Computed values

r2SCAN+U shifted to the HSE06 gap run on KV₂P₃O₁₂ (Cc) finished: refractive index at long wavelengths = 1.90, electronic permittivity = 3.60, refractive index at 589 nm = 2.01, birefringence at long wavelengths = 0.074, birefringence at 589 nm = 0.086, onset of direct absorption at 1 per μm = 2.75 eV
r²SCAN run on Zn₃Hf₃C (Fd3̄m) finished: colour CIELAB (L*) = 76, colour CIELAB (a*) = 2, colour CIELAB (b*) = 4, colour CIELAB (C*) = 4